DFT results

With SevenNet-0 (machine-learned potential), we obtain for anti-K2NiF4-type Ca$_4$Bi$_2$O an E$_{form}$ of -1.53 eV atom⁻¹. With PBE, we obtain for Ta$_2$NbVO$_{10}$ [Pm] (remark: doubtful: it includes the strain energy of another functional's geometry) an E$_{form}$ of -2.61 eV atom⁻¹. When K2O2 (Cmce) is measured, the formation enthalpy is -494.1 kJ/mol, or -1.28 eV/atom (298.15 K). With LDA, we obtain for KO [P-62m] an E$_{form}$ of -1.46 eV atom⁻¹. Calculations on AuCu$_4$Al$_5$ [Cm] with PET-OMat-S (machine-learned potential) yield an E$_{form}$ of -0.23 eV atom⁻¹. With LDA, we obtain for B$_6$P$_5$N [Cm] (remark: doubtful: it includes the strain energy of another functional's geometry) an E$_{form}$ of -0.44 eV atom⁻¹. Calculations on Sn5PbC2Ge4 [C2] with PET-OMAD-S (machine-learned potential) yield an E$_{form}$ of 0.50 eV atom⁻¹. With PBE, we obtain for 1H-CaAlSi [P-6m2] an E$_{form}$ of -0.38 eV atom⁻¹. With PBE, we obtain for a two-dimensional crystal of TaSnSe$_4$ [C2/m] (1 layer) (remark: doubtful: it includes the strain energy of another functional's geometry) an E$_{form}$ of -0.54 eV atom⁻¹. With LDA, we obtain for Heusler LiNi$_2$Sn (remark: doubtful: it includes the strain energy of another functional's geometry) an E$_{form}$ of -0.30 eV atom⁻¹. Calculations on Y2Sc2In3N7 [Imm2] with r²SCAN+rVV10 (remark: doubtful: it includes the strain energy of another functional's geometry) yield an E$_{form}$ of -1.20 eV atom⁻¹. With PBE, we obtain for BiS$_2$ [C2/m] an E$_{form}$ of -0.28 eV atom⁻¹. With LDA, we obtain for ordered W$_{0.5}$Mo$_{0.5}$Se$_2$ [C2/m] (remark: doubtful: it includes the strain energy of another functional's geometry) an E$_{form}$ of -0.61 eV atom⁻¹.